Calculated properties

V2MoSi (space group Ama2), (110) surface plane, slab thickness = 7.7 Å by HSE → calculated band gap 0.0 eV
Bi3Te4, 2D form by optB88-vdW → work function φ 4.6 eV
Cu3AsS2Se2 (space group Fmm2), Ge substituting for As, 1 in 4 by SG4 → density of electronic states g(E) within roughly 0.4 eV on either side of the Fermi level 0.370 states/eV per atom
ZrTeS4 (space group P2/m), 2D form, thickness of 3 layers by HSE06+D3 → average distance from each atom to its closest neighbor 2.575 Å, height difference Δz between the highest and lowest atoms 14.99 Å, mean interlayer d-spacing 6.031 Å
TiCo2Ni (space group P4/mmm) by r2SCAN+rVV10 (remark: doubtful) → density of electronic states g(E) within roughly 0.4 eV on either side of the Fermi level 0.519 states/eV per atom, spin polarization ratio near the Fermi energy -82.98 %, maximum local spin moment 1.337 μB
Cu3NbS3Se (space group R3m), neutral Nb vacancy, 32 atoms/cell by AM05 → total magnetic moment per cell 1 μB, maximum local spin moment 0.106 μB
orthorhombic CdP2 by HSE → calculated maximum gap around the Fermi energy 2.110 eV, calculated E_gap (HOMO-LUMO) 2.110 eV; vs lab value: CdP2 (phase not stated): band gap 2.02 eV
Nb6WRh (space group Pm-3), neutral W vacancy, 32-atom cell, from the pure elements by HSE (remark: doubtful: it includes the strain energy of another functional's geometry) → formation energy E_f 2.9 eV
BaAuIn3 (space group I4mm), (100) surface, 7.1 Å film by GGA-PBEsol (remark: doubtful) → density of electronic states g(E) within roughly 0.2 eV on either side of the Fermi level 0.534 states/eV per atom
AuInTe2 (space group Pbcn) by HSE06+D3(BJ) → calculated maximum gap around the Fermi energy 1.736 eV, calculated E_gap (HOMO-LUMO) 1.736 eV
Cd4ZnSe2Te3 (space group R3m) by optPBE-vdW (remark: doubtful: the gap is so narrow that the bands may be inverted) → hole effective mass mh* harmonically averaged over directions 0.133 mₑ
V7Rh (space group I4/mmm), (100) surface plane, slab thickness = 6.3 Å by HSE → work function φ 4.8 eV
Hf3Ni2Ge3 (space group Cmcm) by HSEsol → density of electronic states g(E) within roughly 0.4 eV on either side of the Fermi level 0.364 states/eV per atom
Cu2Ti3CrS8 (space group R-3m) by PBEsol+DMFT (remark: not the ground state) → largest lasting magnetic moment of any d shell in the paramagnetic regime 3.090 μB, maximum short-time (τ = 0) d-shell moment 3.327 μB
CrSCl (space group Pmmn), sheet, 2 layers by r2SCAN+rVV10 → conduction band minimum below the vacuum level 5.7 eV
IrPt5Pd4Si5 (space group C2), close pair by HSE (remark: doubtful: it includes the strain energy of another functional's geometry) → binding energy Eb of the defect pair (negative for attraction) -0.160 eV